DFT results

| crystal | system | method | remark | position of the slab's highest filled level on the vacuum scale prior to the reaction step [eV] | vacuum-aligned lowest empty level of the slab before the surface reaction [eV] | change in outward electric dipole moment per cell on forming the activated complex from the unreacted surface [e Å] |
|---|---|---|---|---|---|---|
| α-cristobalite SiO2(101) surface with 4.9 single silanol groups/nm² | reaction In-O-H* + Zr(NMe2)4 → In-O-Zr(NMe2)3* + HNMe2 (next cycle's ligand exchange; following O-H* + InMe3 → O-InMe2* + CH4 and then O-InMe2* + H2O → O-InMe(OH)* + CH4 and then O-InMe(OH)* + H2O → O-In(OH)2* + CH4; the grafted In is bonded to one O and one OH of the surface), 1.63 nm² cell | r2SCAN+rVV10 | the starting surface has a lower form | -7.62 | -2.60 | 0.84 |